Computed values

Compound & Case & Theory & Remark & Result \\
\hline
C on Si's site near the interface of SiO2 on 4H-SiC(11-20) & 0.6 Å into the amorphous SiO2 from interface 2, at a site bonded to 1 C + 3 O & HSE06 hybrid DFT & one site in one model; this method missed its lab check & U_eff (q = +1) -0.33 eV \\
HfO$_2$/GaN(0001) interface with a nearby nitrogen vacancy & 1.5-Å depth in GaN relative to interface 1, (0001) (Ga-polar) GaN face adjoining HfO$_2$, bonded to 4 Ga atoms & HSE06 hybrid DFT & one site in one model; the defect moves or rebonds away from this site; includes a wider rearrangement of the stack; not converged with the cell's size; this method missed its lab check & U_eff (q = +2) -0.43 eV \\
N_i point defect near the SiO$_2$-on-Si$_3$N$_4$ interface & depth of 1.2 Å in amorphous SiO$_2$ from interface 1, 1 N neighbor(s) in charge state +3, 3 Si neighbor(s) in charge state -3 & HSE06 hybrid DFT & one site in one model; the defect moves or rebonds away from this site; its depth differs with its charge; this method missed its lab check & U_eff (q = 0) 0.84 eV \\
Nb_Hf defect near the interface between amorphous HfO$_2$ and the amorphous SiO$_2$ beneath it & layer: amorphous HfO$_2$, distance from interface 2: 0.2 Å, bonded atoms: 7 O & TASK & one site in one model; includes a wider rearrangement of the stack; not converged with the cell's size; the same calculation in HSE06 missed its lab check & U_eff (q = -2) -1.19 eV; U_eff (q = -3) 2.03 eV \\
near-interface carbon interstitial in Al$_2$O$_3$/4H-SiC(0001) & 4.4 Å into amorphous Al$_2$O$_3$ from interface 2 (C face, (000$\bar{1}$), of 4H-SiC), bonded to 1 Al + 2 O at charge +2 and to 3 Al + 1 O at charge -2 & HISS & one site in one model; includes a wider rearrangement of the stack; not converged with the cell's size; the same calculation in HSE06 missed its lab check & U_eff (q = +1) -0.94 eV; U_eff (q = 0) 0.80 eV \\
V_Si near the interface of coherently strained Si on Si$_{0.75}$Ge$_{0.25}$(001) & 7.6 Å from interface 1 on the Si$_{0.75}$Ge$_{0.25}$ side, at a site with 1 Ge and 3 Si nearest neighbours & HISS & one site in one model; a broken-symmetry spin state; the same calculation in HSE06 missed its lab check & U_eff (q = +1) 0.14 eV; U_eff (q = 0) 0.62 eV; U_eff (q = -1) 0.61 eV \\
Sn_Ga defect near the interface between amorphous Al$_2$O$_3$ and the amorphous InGa$_3$Zn$_2$O$_8$ beneath it & layer: amorphous InGa$_3$Zn$_2$O$_8$, distance from interface 1: 0.7 Å, bonded atoms: 4 O & HSE06 hybrid DFT & one site in one model; includes a wider rearrangement of the stack; not converged with the cell's size; this method missed its lab check & U_eff (q = 0) -1.06 eV \\
O_i near the a-Al$_2$O$_3$/a-InGaZnO$_4$ interface & on the a-InGaZnO$_4$ side, 4.4 Å from interface 1, bonds: 2 O at charge +2, 2 Ga and 1 Zn at charge -2 & r2SCAN meta-GGA & one site in one model; the defect moves or rebonds away from this site; not converged with the cell's size; its depth differs with its charge; the same calculation in HSE06 missed its lab check & U_eff (q = 0) 0.86 eV \\